Computed values

Bi2VSbO8 in I-4, at 10 GPa; DFT-r2SCAN (remark: without LO-TO splitting); ω_max(Γ): 812 cm^-1
Ti₂PtRe in P4/mmm, #123; DFT-PBEsol; atomic volume: 14.9 A^3/atom
Rb2Na4Ag2S3O in Pm; DFT-HSE06 (remark: doubtful: the cell and its end members may not have kept one structure); ΔE_mix vs. Pnnm RbNa₂AgO₂ and Pnnm RbNa₂AgS₂: 17.21 meV/atom
Mg₂Cd₃SeTe₄ in R3m, #160, +1.6% (101̄0) biaxial strain; BLYP; computed band gap: 0.49 eV
MnRe3Ga4Si4 in I4mm; PET-OMat-S (machine-learned potential); atomic volume: 13.7 A^3/atom
Al₂RuPd in Fm3̄m, #225; optB88-vdW (remark: without LO-TO splitting); ω_max(Γ): 306 cm^-1
SrBi₂HfO₆ in R3, #146; DFT-HSE06; computed band gap: 4.29 eV
Ca2Mn4PbGe3 in Amm2; SOGGA; density of states within about 0.2 eV of the Fermi energy: 0.461 states/eV per atom; DOS spin polarization near EF: -2.94 %; maximum atom-resolved spin moment: 2.197 μB
YScIn₂N₄ in P2/m, #10, +2.4% (001) biaxial strain; DFT-PBEsol; strain energy per atom: 16.58 meV/atom; mean in-plane normal stress in the tension-positive convention: 8.694 GPa
Pb₅CdS₆ in C2/m, #12; DFT-r2SCAN; heat of formation: -0.69 eV per atom
BaMgCd in P6̄m2, #187, cell parameters taken from BaMgAg; BLYP; min. optical phonon freq. at Γ (imag. as negative): 70.38 cm^-1
RhCu3 in Pmmm, on the lattice of AuCu3; PBEsol+SOC; density of states within about 0.2 eV of the Fermi energy: 0.992 states/eV per atom; maximum atom-resolved spin moment: 0.044 μB